crystal; symmetry; theory; remark; energy of mixing from Ti2N and V2N in the P42/mnm structure [meV/atom]
V₃TiN₂; Imma; vdW-DF-cx; doubtful: it includes the strain energy of another functional's geometry; 7.077